SiSbI in P3m1, trigonal by rev-vdW-DF2 => mean atomic volume 29 Å3/atom